Calculated properties

When Mg$_3$Pd$_5$(001) in Pbam is calculated with r2SCAN meta-GGA, the surface formation energy is 1.37 J m⁻².
We ran PBEsol on ZrO2: monoclinic ZrO2 with 1 C and 1 Y added, and 1 Zr removed, in charge state −1, structure 4186ea and found that its E − E$_{start}$ is 0.48 eV.